Computed values

When Ti2CrMoAl12 (space group P4/mmm, tetragonal) is calculated with DFT-PBEsol, the heat of formation is -0.32 eV atom⁻¹. When PbTi2NbO6 (space group P4/mmm, tetragonal) is calculated with MACE-MPA-0 (machine-learned potential), the heat of formation is -2.20 eV atom⁻¹.